[LDA] MoReS₈Sn₂ [P3m1], -1.5% biaxial strain in the (0001) plane: calculated band gap = 0.00 eV
[GW (G0W0 from PBE)] HfZr2TiO8 [C222], -2% biaxial strain in the (001) plane: calculated smallest direct gap = 4.715 eV